orthorhombic Y₂In₃Al₃ (space group Pmmm) by hybrid DFT (HSE06) => calculated band gap 0.0 eV
trigonal In₂Al₄P₅Sb (space group P3m1) by B3PW91 => calculated band gap 1.5 eV
tetragonal WPtAg (space group P4/nmm) by DFT (r2SCAN) => formation enthalpy -0.1 eV/atom
gahnite (zinc aluminate), (001) in-plane biaxial strain of -1% by DFT (r2SCAN) => strain energy per atom 1.884 meV atom⁻¹, mean in-plane stress (negative in compression) -3.029 GPa
rhombohedral CsRbSn₂O₃ (space group R3̄m), (101̄0) in-plane biaxial strain of -1.6% by DFT (r2SCAN) => cell volume per atom 24 A^3/atom
trigonal TiZr₃S₅Se₃ (space group P3m1) by r²SCAN+rVV10 => formation enthalpy -1.7 eV/atom
monoclinic Ga₂Al₂P₃Sb (space group Cm) by TASK (remark: doubtful) => effective mass of electrons 0.40 m0
monoclinic ZnSbO₂F (space group P2₁/m) by MS-PBEl (remark: doubtful: it includes the strain energy of another functional's geometry) => formation enthalpy -1.5 eV/atom